Simulation summary

4H-silicon carbide, vacancy-hydrogen pair (V_{Si}–Hᵢ), on the hexagonal site of Si, net spin 2 μB at charge -1 and 1 μB at charge -2, in a metastable form at charge -2
functional: HISS
remark: the spin is unsure; this method missed its lab check
(-1/-2) thermodynamic transition level above the valence band edge: 2.61 eV
(-1/-2) thermodynamic transition level below the conduction band edge: 1.07 eV